With rev-vdW-DF2//r2SCAN+rVV10, we obtain for the etch step (*Ge)2GeCl2 + H2O(g) → (*Ge)GeCl2(OH) + *GeH (H2O breaking the Ge-Ge back bond; once the site has reacted with 1 Cl2) on Ge(100)-(2×1), with one Cl on each dimer atom (1.28 nm² cell) (remark: r2SCAN+rVV10 missed its lab check on barriers; a higher saddle may lie on the way; includes the strain of a crowded layer; the saddle covers only a later part of the step; the saddle covers only part of the step) an energy barrier for the reverse reaction of 0.61 eV. Calculations on O₂(ads) → 2 O(ads) on Rh(111) covered with 9.9 CO nm⁻² (periodic surface cell of 1.01 square nanometres) with harmonic transition-state theory on r2SCAN+rVV10//rev-vdW-DF2 (remark: the same calculation in rev-vdW-DF2 missed its lab check on clean surfaces' barriers; any barrier to entering the layer is left out; the slab's lower magnetic state isn't used) yield a common logarithm of the reaction probability per surface collision from the gas phase at 300 °C, layer blocking not included of 0.0.